dissociation of adsorbed RhCl(PF3) into adsorbed Rh(PF3) and Cl on Rh(211) by RPBE//rev-vdW-DF2 (remark: this method puts whole depositions too far uphill) -> surface reaction energy ΔE, each adsorbate in its own cell -0.30 eV